Computed values

Compound; Symmetry; Case; Theory; Remark; Result
orthorhombic PtNb8; Fmmm; -; HSE06; -; density of states N(E) averaged over approximately E_F ± 0.4 eV 0.696 states/eV per atom
rhombohedral SnRh2RuSc4; R-3m; -; r2SCAN; -; "a-axis lattice constant 4.632 Å; lattice constant c 23.16 Å"
trigonal AlIn5Sb6; P3m1; S replacing Sb (site 4 of 6), 1-in-18 replacement; PBEsol; doubtful; energy of substitution -0.05 eV
monoclinic TiCa2SiSe2O12; C2; -; PBEsol; -; volume 11.5 Å3/atom
(110) orthorhombic SnGe2Se2Te surface; Cmc21; thickness t = 5.7 Å; LDA; doubtful: it includes the strain energy of another functional's geometry; surface formation energy 0.20 J/m^2
orthorhombic Zn5Mg2Te7; Imm2; neutral missing Te atom (site 2 of 4), 28-atom supercell, referenced to the pure elements; r2SCAN; -; E_f 3.54 eV
Y8Ge3SbTe4; R-3m; neutral Te-on-Ge antisite, 32-atom cell, from the pure elements; MACE-MPA-0 (machine-learned potential); -; E_f -0.91 eV
triclinic Zn2Rh2MgLi; P1; -; optPBE-vdW; doubtful: it includes the strain energy of another functional's geometry; ΔE_f -0.36 eV atom⁻¹
FeIr2Rh; -; (100) film, about 8 Å thick ({110} on the underlying tetragonal axes), with Cr for the outermost Fe; PBEsol; -; magnetic moment 0.54 μB/atom
hexagonal MnTaB4; P6/mmm; Cr replacing Mn, 1-in-8 replacement; r2SCAN; -; "density of states N(E) averaged over approximately E_F ± 0.4 eV 0.228 states/eV per atom; total magnetic moment per cell 0.035 Bohr magnetons; maximum spin magnetic moment on a single atom 2.704 Bohr magnetons"
cubic Co7V; Fm-3m; neutral missing vanadium atom, 32-atom cell, Co-rich growth conditions; r2SCAN; doubtful; E_f 1.39 eV
RbZnP; P-6m2; Ge substituting for P, 1 in 12; PBEsol; -; "calculated largest E_g near the Fermi energy 0.535 eV; calculated energy of the lowest unoccupied state relative to the highest occupied state 0.000 eV"